{"formula": "grain-boundary Sn in fcc Rh, S11 (113)[1-10] symmetric tilt boundary", "case": "one solute atom per 0.84 nm²", "xc": "DFT (r2SCAN)", "remark": "not checked against measurements", "free-surface segregation energy from a substitutional site in bulk Rh (negative if bound) (solute at its most stable site on either fracture surface) [eV]": -1.62}